{"compound": "AsGa₃InSb₃", "space_group": "R3m", "method": "HSE06 hybrid DFT", "density of states within about 0.2 eV of the Fermi energy [states/eV per atom]": 0.032}
{"compound": "Zr4VC2N3", "space_group": "Imm2", "system": "neutral C vacancy (site 1 of 2), 30-atom cell", "method": "r2SCAN meta-GGA", "average outward breathing displacement of the defect's nearest neighbours [Å]": 0.090, "maximum atomic displacement in the host lattice [Å]": 0.285}
{"compound": "AlAs₃BGa", "space_group": "Pm", "method": "DFT (PBEsol)", "conduction-band effective mass [m₀]": 0.29}
{"compound": "WMoSSe3", "space_group": "Pm", "system": "sheet, 2 layers", "method": "r2SCAN+D3(BJ)", "remark": "doubtful", "IP [eV]": 5.57}